ZnCuSb2 (Amm2) by HSE06 → density of states within about 0.2 eV of the Fermi energy 0.249 states/eV per atom, Fermi velocity averaged over the Fermi surface 12.16 10⁵ m/s
rhombohedral NiCoO₂ (R3̄m), +1.2% isotropic strain within the (0001) plane by r2SCAN-L → density of states within about 0.2 eV of the Fermi energy 0.279 states/eV per atom, Fermi velocity averaged over the Fermi surface 3.127 10⁵ m/s, strain energy E_s 2.301 meV per atom, avg. in-plane stress (+ = tension) 3.803 GPa
tetragonal MnFe₂ZnN (P4/mmm) by optB88-vdW → density of states within about 0.2 eV of the Fermi energy 0.858 states/eV per atom, degree of spin polarisation around E_F -26.79 %, max. atomic spin moment m_s 1.469 μ_B
tetragonal HfNbInAl (P4mm) by HSEsol → density of states within about 0.2 eV of the Fermi energy 0.346 states/eV per atom, Fermi velocity averaged over the Fermi surface 5.155 10⁵ m/s
Y2Zn6Sn (P-3m1) by r2SCAN → density of states within about 0.2 eV of the Fermi energy 0.581 states/eV per atom
tetragonal ordered Sr₀.₅Ca₁.₅Zn (P4mm) by PBEsol → density of states within about 0.2 eV of the Fermi energy 0.779 states/eV per atom, polycrystalline shear modulus in the Voigt-Reuss-Hill approximation 16.02 GPa, aggregate Young's modulus Y (VRH) 39.53 GPa, stiffness matrix element C11 50.20 GPa, stiffness matrix element C12 10.08 GPa, stiffness matrix element C13 16.88 GPa
orthorhombic ordered TaW₀.₅Mo₀.₅P₂ (Amm2) by HSE06 → density of states within about 0.2 eV of the Fermi energy 0.294 states/eV per atom
PtFe2 (Fm-3m) by PBEsol → density of states within about 0.2 eV of the Fermi energy 1.249 states/eV per atom, Fermi velocity averaged over the Fermi surface 2.601 10⁵ m/s, degree of spin polarisation around E_F -67.52 %, max. atomic spin moment m_s 2.999 μ_B
orthorhombic NbV₅ (Cmmm) by vdW-DF3-opt2 → density of states within about 0.2 eV of the Fermi energy 1.675 states/eV per atom
hexagonal NbRu₄Mo (P6̄m2), constrained to the NbW₄Mo lattice by r2SCAN (remark: doubtful: the average over energy may be far from the value at the Fermi level itself, and can even change the other way) → density of states within about 0.2 eV of the Fermi energy 0.501 states/eV per atom
rhombohedral MgLuCu₃Ag (R3m), constrained to the MgScCu₃Ag lattice by r2SCAN+SOC → density of states within about 0.2 eV of the Fermi energy 0.466 states/eV per atom
trigonal BaSi₂ by r2SCAN → density of states within about 0.2 eV of the Fermi energy 0.287 states/eV per atom, Fermi velocity averaged over the Fermi surface 5.720 10⁵ m/s, polarization-averaged intraband plasma energy 3.400 eV, ω_p (basal plane) 3.622 eV, intraband plasma frequency ω_p (E ∥ c) 2.903 eV, orientationally averaged ρλ figure of merit 28.56 10⁻¹⁶ Ω m²
trigonal ordered Sn₀.₂₅Si₀.₂₅Ge₀.₅ (P3m1), +3% isotropic strain within the (0001) plane by rSCAN (remark: doubtful: the k-mesh, or the interpolation on it, may be too coarse) → density of states within about 0.2 eV of the Fermi energy 0.047 states/eV per atom
TiSe2 (P63mc) by r2SCAN+D3(BJ) → density of states within about 0.2 eV of the Fermi energy 0.269 states/eV per atom
trigonal Fe₇Al₂ (P3̄m1), +3.6% isotropic strain within the (0001) plane by r2SCAN+SOC → density of states within about 0.2 eV of the Fermi energy 0.530 states/eV per atom, max. atomic spin moment m_s 2.695 μ_B, maximum absolute local orbital moment 0.061 μ_B
rhombohedral HfInTe₂ (R3̄m) by OFR2 → density of states within about 0.2 eV of the Fermi energy 0.547 states/eV per atom, Fermi velocity averaged over the Fermi surface 5.069 10⁵ m/s
rhombohedral TiNbMoP₃ (R3) by TM → density of states within about 0.2 eV of the Fermi energy 0.186 states/eV per atom
trigonal W₂C (P3̄1m) by HSE12s → density of states within about 0.2 eV of the Fermi energy 0.452 states/eV per atom
cubic NbPt₃ (Pm3̄m) by AM05 → density of states within about 0.2 eV of the Fermi energy 1.345 states/eV per atom, Fermi velocity averaged over the Fermi surface 2.552 10⁵ m/s
Y6AlGaN2 (Fm-3m), +6.75% shear strain between [110] and [001] by HISS → density of states within about 0.2 eV of the Fermi energy 0.347 states/eV per atom, strain energy E_s 22.87 meV per atom, σ_shear 5.067 GPa
tetragonal CoIn₂ (I4/mcm) by LDA (VWN) (remark: doubtful) → density of states within about 0.2 eV of the Fermi energy 0.724 states/eV per atom
tetragonal VRu₂Si (P4/mmm) by LDA → density of states within about 0.2 eV of the Fermi energy 0.677 states/eV per atom, Fermi velocity averaged over the Fermi surface 3.716 10⁵ m/s, polycrystalline shear modulus in the Voigt-Reuss-Hill approximation 134.7 GPa, aggregate Young's modulus Y (VRH) 350.5 GPa, stiffness matrix element C11 470.2 GPa, stiffness matrix element C12 191.0 GPa
A15 Nb₃Ge, uniaxial [001] strain of +3% by WC → density of states within about 0.2 eV of the Fermi energy 1.211 states/eV per atom, axial stress under uniaxial loading (tensile positive) 5.719 GPa
rhombohedral Co₂NiGe₂ (R3m), at 12 gigapascals by HSE12 → density of states within about 0.2 eV of the Fermi energy 0.283 states/eV per atom